| formula | symmetry | system | method | result | experiment |
|---|---|---|---|---|---|
| CsK2BiF6 | R3 | - | HISS+SOC | calculated smallest valence-to-conduction band gap at the same k-point 6.328 eV | - |
| CdZnSi2As4 | I-4 | (100)-plane biaxial strain: -1% | PBE0 | calculated smallest valence-to-conduction band gap at the same k-point 2.362 eV; total energy per atom referenced to zero strain 1.666 meV per atom; average of the two in-plane principal stresses (tension taken as positive) -1.183 GPa | - |
| In2Si2S3O3 | P1 | - | DFT-r2SCAN | calculated smallest valence-to-conduction band gap at the same k-point 2.184 eV | - |
| 2H-SnS2 | P-3m1 | - | DFT (LDA) | calculated smallest valence-to-conduction band gap at the same k-point 1.599 eV | smallest direct gap = 2.88 eV (CdI2 type, single crystal, forbidden direct transitions, optical absorption) |
| PbTiO3 | C2/m | on the lattice of PbHfO3 | DFT (LDA) | calculated smallest valence-to-conduction band gap at the same k-point 2.252 eV | - |
| RbLiGeF6 | P312 | [0001]–[1-100] shear strain: +1.2% | TASK | calculated smallest valence-to-conduction band gap at the same k-point 9.381 eV | - |
| Y2O2Se (yttrium oxyselenide) | P-3m1 | under uniaxial strain of -3% in the [11-20] direction | TASK | calculated smallest valence-to-conduction band gap at the same k-point 3.866 eV | - |
| Al4NP2As | R3m | pressurized to 6 GPa | DFT-HSE06 | calculated smallest valence-to-conduction band gap at the same k-point 0.592 eV | - |
| Hf4Se3S5 | P3m1 | - | HSE06+D3(BJ) | calculated smallest valence-to-conduction band gap at the same k-point 1.452 eV | - |
| BAl6P6As | R3m | - | revPBE0 | calculated smallest valence-to-conduction band gap at the same k-point 2.116 eV; G_VRH 51.70 GPa; Hill-averaged Young's modulus 130.4 GPa; c11 160.0 GPa; c12 56.21 GPa; c13 47.73 GPa | - |
| NaLi2Sb | R3m | - | TASK | calculated smallest valence-to-conduction band gap at the same k-point 2.095 eV | - |
| beta-selenium dioxide | - | (001)-plane biaxial strain: -1.6% | PBE0 | calculated smallest valence-to-conduction band gap at the same k-point 6.240 eV | - |
| 2-MnP4 | P-1 | -2% biaxial strain in the (010) plane | mBJ | calculated smallest valence-to-conduction band gap at the same k-point 0.917 eV | unstrained MnP4 (monoclinic 8-layer (8L), C2/c): band gap = 0.28 eV (single crystal, thermal gap, twice the resistivity activation energy, resistivity vs temperature) |
| In2C3N6 | C2/m | - | AM05 | calculated smallest valence-to-conduction band gap at the same k-point 1.601 eV | - |
| Ba3SrTa2O9 | P-3m1 | -2% biaxial strain in the (0001) plane | HSE12s | calculated smallest valence-to-conduction band gap at the same k-point 5.319 eV | - |
| La2OTe2 | Ibam | - | DD-PBE0+SOC | calculated smallest valence-to-conduction band gap at the same k-point 1.156 eV | - |